## trigonal S1 Se1 Sn2 Te2 [P3m1], iodine substituting for tellurium (site 1 of 2), 1 in 8
PBE+D3(BJ) results
substitution energy: -0.81 eV

## cubic Y2O3, magnesium substituting for yttrium (site 2 of 2), 1 in 16
PBE results
substitution energy: 5.23 eV

## monoclinic Ni5 Pt3 Si8 [Pm], manganese substituting for nickel (site 5 of 5), 1 in 10
LDA results
remark: doubtful: it includes the strain energy of another functional's geometry
substitution energy: 0.15 eV

## hexagonal La1 Pt5 [P6/mmm], barium substituting for lanthanum, 1 in 6
PET-OMat-S (machine-learned potential) results
substitution energy: 1.79 eV

## antifluorite Li2Se [Fm-3m], iodine substituting for selenium, 1 in 16
PBE results
substitution energy: 2.29 eV

## GaAlO3 [Cm], Ti substituting for Ga (4-fold site), 1 in 6
PBEsol results
substitution energy: -1.18 eV

## hexagonal Mo1 S2 Se2 Ta1 [P-6m2], arsenic substituting for sulfur, 1 in 8
rev-vdW-DF2 results
remark: doubtful: it includes the strain energy of another functional's geometry
substitution energy: 2.45 eV

## monoclinic ordered Ga0.8Al0.2Sb [Cm], silicon substituting for antimony (site 1 of 5), 1 in 15
SCAN results
remark: doubtful: it includes the strain energy of another functional's geometry
substitution energy: 0.69 eV

## trigonal Al6 Cu2 Ru1 [P-3m1], palladium substituting for ruthenium, 1 in 4
WC results
remark: doubtful: it includes the strain energy of another functional's geometry
substitution energy: -1.19 eV

## WVS4 [P-6m2], Ga substituting for V, 1 in 4
vdW-DF-C09 results
remark: doubtful: it includes the strain energy of another functional's geometry
substitution energy: 3.83 eV

## In3Ga2AlP6 [Cm], Zn substituting for Ga (site 2 of 2), 1 in 6
MACE-MPA-0+D3(BJ) (machine-learned potential) results
substitution energy: 0.21 eV

## monoclinic ordered SnS0.5Se1.5 [P2/m], bromine substituting for sulfur, 1 in 4
LDA results
remark: doubtful: it includes the strain energy of another functional's geometry
substitution energy: -0.66 eV

## monoclinic I4 S1 Sb4 Se3 [Pm], chlorine substituting for selenium (site 2 of 3), 1 in 6
PBE+D3 results
remark: doubtful: it includes the strain energy of another functional's geometry
substitution energy: 0.30 eV

## hexagonal Li7 Mg1 [P-6m2], silver substituting for magnesium, 1 in 6
PET-MAD-S 1.6 (machine-learned potential) results
substitution energy: -0.35 eV

## hexagonal N1 Re2 [P63/mmc], oxygen substituting for nitrogen, 1 in 8
PBEsol results
substitution energy: -0.25 eV

## NbSSe [P-3m1], W substituting for Nb, 1 in 8
LDA results
remark: doubtful: it includes the strain energy of another functional's geometry
substitution energy: 1.05 eV

## ScFe2 [Fd-3m], Y substituting for Sc, 1 in 8
PBE results
substitution energy: 0.73 eV

## hexagonal Mo1 Se4 Ta1 [P-6m2], arsenic substituting for selenium (next to 3 Ta), 1 in 16
r2SCAN+rVV10 results
remark: doubtful: it includes the strain energy of another functional's geometry
substitution energy: 1.79 eV

## rhombohedral Ca1 F6 Sn1 [R-3], gallium substituting for tin, 1 in 4
rSCAN results
remark: doubtful: it includes the strain energy of another functional's geometry
substitution energy: 3.42 eV

## monoclinic Ge2 Si2 Ta1 Ti1 [C2], niobium substituting for tantalum, 1 in 6
MACE-MPA-0 (machine-learned potential) results
substitution energy: -0.38 eV

## trigonal Ga3 In1 S2 Se2 [P3m1], lead substituting for indium, 1 in 4
PBE+D3(BJ) results
substitution energy: 1.57 eV

## MoSiC2 [P-4m2], Ga substituting for Mo, 1 in 8
PET-OMat-S (machine-learned potential) results
substitution energy: -0.91 eV

## cubic Al2 Li1 Pd1 [Fm-3m], silver substituting for lithium, 1 in 8
BLYP results
remark: doubtful
substitution energy: 1.14 eV

## monoclinic ordered Mg0.5Zn0.5O [Cm], indium substituting for zinc (site 2 of 3), 1 in 9
SevenNet-l3i5+D3(BJ) (machine-learned potential) results
substitution energy: 0.58 eV